Simulation summary

| Compound | Symmetry | System | Theory | Remark | Result |
|---|---|---|---|---|---|
| AgGa2PSe2 | I-4m2 | +1% (001) biaxial strain | MACE-MPA-0 (machine-learned potential) | - | volume 24.3 Å³ per atom |
| CaIn2Sb | P4/mmm | - | WC | - | density of states within about 0.2 eV of the Fermi level 0.424 states/eV per atom |
| MgAg2MnO4 | P2/m | -2.25% (001) biaxial strain, out-of-plane dimension fixed | PBEsol+DMFT | - | largest lasting moment of a d shell in the paramagnet 2.964 μB; largest instantaneous moment of a d shell 3.157 μB |
| Mg8SSe7 | P3m1 | -1.5% (0001) biaxial strain | DFT-r2SCAN | - | computed band gap 3.39 eV |
| Ag2AuGa4 | C2/m | - | DFT-r2SCAN | - | energy of formation -0.01 eV per atom |
| BaTiP2 | R-3m | - | PET-MAD-S 1.6 (machine-learned potential) | without LO-TO splitting | top optical phonon 326 cm⁻¹ |
| divanadium nitride | P4_2/mnm | - | AM05 | - | lowest optical phonon at the zone centre (negative if imaginary) -104.1 cm⁻¹ |
| KTlI2 | R-3m | under an applied pressure of 6 GPa | GLLB-SC | - | hole mass (harmonic mean over directions) 0.640 m_e |
| Nb5Se4 | I4/m | +1.5% strain applied along the [100] axis | HISS | - | density of states within about 0.2 eV of the Fermi level 0.372 states/eV per atom |
| kesterite-type Cu2ZnGeTe4 | - | under an applied pressure of 6 GPa | DFT-r2SCAN | - | volume 24.9 Å³ per atom |
| YZrNO2 | I2_12_12_1 | under an applied pressure of 12 GPa | DFT-HSE06 | - | computed band gap 3.54 eV |
| WNiCoCu | F-43m | - | DFT-r2SCAN | doubtful | net moment 0.49 μB per atom |